Crystal & Space group & Case & Functional & Remark & Result \\
\hline
wurtzite-derived Mg$_2$SbN$_3$ & Cmc2$_1$, #36 & - & r2SCAN+rVV10 & - & energy of formation -0.58 eV per atom \\
HfAs$_2$O$_7$ & P2$_1$/c, #14 & - & an optimally tuned hybrid with spin-orbit coupling & - & calculated band gap 7.82 eV \\
Sc5MgCu4 & P4/m & (201) surface & DFT (r2SCAN) & - & surface energy 1.35 J/m² \\
Ni$_5$Pt$_3$ & P4/mmm, #123 & - & DFT (r2SCAN) & - & energy of formation -0.09 eV per atom \\
GdSb8(BF3)2(BF4)5F38 & Cm & (11-1) surface & r2SCAN+rVV10 & perhaps lowered by a distortion & surface energy 0.18 J/m² \\
Ba12CoMo11O48 & C2 & - & r2SCAN+U & - & volume 16.7 Å³ per atom \\
Zr$_2$TaPbC$_2$ & P6$_3$/mmc, #194 & - & DFT (r2SCAN) & - & density 10.37 g/cm³; energy above competing phases 35 meV/atom; cohesive energy 6.99 eV/atom; states at Fermi level 0.40 per eV per atom \\
CdGeAs$_2$N$_4$(001) surface & P2$_1$, #4 & - & r2SCAN+rVV10 & - & surface energy 0.15 J/m² \\
SrRhGe$_3$ & P4/nmm, #129 & - & DFT (r2SCAN) & - & volume 20.8 Å³ per atom \\
LiAgGa2O4 & Pc & (001) surface & DFT (r2SCAN) & - & surface energy 1.20 J/m² \\
La$_3$GeC(310) surface & Pm$\bar{3}$m, #221 & - & r2SCAN+rVV10 & - & work function 2.51 eV \\
CaPtO3 & R-3 & no spin & DFT (r2SCAN) & - & density 7.38 g/cm³; cohesive energy 4.97 eV/atom \\
mullite-type Bi$_2$Fe$_4$O$_9$ & - & - & r2SCAN+U (on a learned potential's structures, which DFT didn't relax again where its forces were small, with any size correction from that potential's own relaxations) & here with no correction for the supercell's size & migration barrier for O by vacancies along the easiest path 1.29 eV \\
Sc4MoSnB8Sb & P3m1 & - & DFT (r2SCAN) & - & net moment 0.00 μB per atom \\
Ti$_5$B$_6$ & Cmmm, #65 & - & DFT (r2SCAN) & - & shear modulus 218 GPa; Young's modulus 495 GPa \\
Cu$_4$CdZnGe$_2$O$_8$(010) surface & P2, #3 & - & DFT (r2SCAN) & - & surface energy 0.76 J/m² \\